{"compound": "interstitial O near the interface of amorphous Al2O3 on bixbyite In2O3(001)", "system": "2.7 Å into the amorphous Al2O3 from interface 2, bonded to 1 Al + 1 In + 1 O at charge +2, bonded to 2 Al + 2 In at charge -2", "method": "HISS", "remark": "one site in one model; not converged with the cell's size; its depth differs with its charge; the same calculation in HSE06 missed its lab check", "ε(+2/0) − E_VBM of bixbyite In₂O₃ [eV]": 1.73}